Calculated properties

crystal; space group; case; theory; remark; result
Al_ad on Rh(111); -; -; RPBE//rev-vdW-DF2; the same calculation in rev-vdW-DF2 missed its lab check; formation energy with solid elemental Al as reference -0.75 eV
stepped Ta(110) surface with a single Mo adatom at a close-packed step; -; -; r²SCAN+rVV10; "this method missed its lab check on barriers; the program warned about an electronic state; the slab's magnetism may be an artefact"; "upper-terrace diffusion barrier (hopping) 0.564 eV; step-descent barrier by hopping, from the upper step edge 2.161 eV; step-down diffusion barrier via atomic exchange, relative to the upper-edge site 0.343 eV"
reaction Al(acac)(CH3)* → Al(acac)* + CH3* on Mo(111); -; acac: acetylacetonate; rev-vdW-DF2; this method missed its lab check; forward barrier Ea,fwd, referenced to the adsorbed reactant 0.63 eV
clean ruthenium (0001) surface; -; "reaction Hf(NEtMe)4 → C12H31HfN4* + H* (by C-H scission; Hf(NEtMe)4 = tetrakis(ethylmethylamido)hafnium) at a full inhibitor layer of acetylacetone (enol) (bound by Hacac → C5H7O2* + ½ H2; 2.5 per nm²), less one molecule per cell,, 1.57 nm² slab cell, gas phase at 10 Pa"; transition-state theory on rev-vdW-DF2//r²SCAN+rVV10; "not checked against measurements; a product has no bond to the surface, and might desorb; assumes that the H is carried off; with estimated vibrations"; "log10 of the net rate per site in s⁻¹ at 150 °C, ignoring competing reactions -1.1; log10 of the net rate per site in s⁻¹ at 250 °C, ignoring competing reactions -2.3; log10 of the net rate per site in s⁻¹ at 350 °C, ignoring competing reactions -3.0"
the fcc Rh(111) / 4 atomic planes of bcc W(110) / fcc Rh(111) junction; -; listed from the bottom up, matched at 6:5:6 surface cells, strained by up to 2.6%, each crystal's close-packed rows turned from the last one's by 19° then 19°, the two leads twinned; RPBE; "the same calculation in r2SCAN missed its lab check; an idealized interface"; work of adhesion Wad at the W/upper Rh interface 4.50 J m⁻²
the gas-phase reaction SnCl3(NEt2) → SnHCl3 + EtN=CHMe; -; -; PBE0-D3(BJ); not checked against measurements; "one-step enthalpic barrier at 298 K 213.7 kJ/mol; ΔS^‡ for one step at 298 K, 1 bar -6 J/(mol K)"
a-In2O3; -; O atom (bonded to 4 In at 2.13 to 2.49 Å), quenched structure 1, no defects; r²SCAN with semicore states; "such values missed their lab check; a learned potential made the glass"; C_Q(¹⁷O) 3.39 MHz
NH/ZrSi2(021) adlayer (Si-terminated substrate, axes c < a < b); -; lateral cell area: 0.92 nm²; RPBE//rev-vdW-DF2; "not checked against measurements; the surface itself rearranges; at best metastable in rev-vdW-DF2; may be far too high, as forms that rebuild the surface were set aside"; average formation energy per adsorbate with respect to NH3 and H2 gases, 17.5 adsorbates/nm² 0.31 eV
monoclinic hafnium dioxide; No. 14; hydrogen–nitrogen defect pair (H_i–N_O), most stable configuration of each charge state; DD-r²SCAN; not checked against measurements; "relaxation volume in charge state 0 0.8 Å³; biaxial strain coefficient of the formation energy, (001) plane, tensile strain positive, charge state q = 0 -91 meV/%; formation energy change per unit tensile strain under [100] uniaxial stress, defect charge 0 -6 meV/%"
single gas-phase pair of neutral Se and I atoms; -; lowest-energy state found, with respect to the isolated atoms; scalar-relativistic Hartree-Fock; not checked against measurements; "interatomic potential energy U(r) at r = 0.3 Å 10612.0 eV; interatomic potential energy U(r) at r = 0.35 Å 7228.7 eV; interatomic potential energy U(r) at r = 0.4 Å 5058.3 eV; interatomic potential energy U(r) at r = 0.45 Å 3566.4 eV; interatomic potential energy U(r) at r = 0.5 Å 2598.9 eV; interatomic potential energy U(r) at r = 0.6 Å 1487.0 eV"
bond scission in a free Mn(CO)2 molecule to form Mn(CO) and CO; -; -; B2GP-PLYP-D3(BJ)//ωB97X-D3(BJ); "not checked against measurements; spin-contaminated; a ligand is only loosely held, with no true bond"; bond cleavage energy at 0 K 0.52 eV
amorphous InGaZnO_x (In/Ga/Zn molar ratio 2/1/1); -; "Ga atom (bonded to 4 O; 3.66 Å from the defect) at an O vacancy holding one H (charge +1; as H on metal; the missing O was bonded to 1 In, 1 Ga and 1 Zn; nearest metals Zn at 1.7 Å, In at 2.1 Å, Ga at 2.5 Å, Ga at 3.0 Å and Zn at 3.6 Å)"; LAK on r²SCAN geometries; "such values missed their lab check; a learned potential made the glass; includes a lasting rearrangement of the glass"; quadrupole interaction constant C_Q of the ⁷¹Ga nucleus -18.6 MHz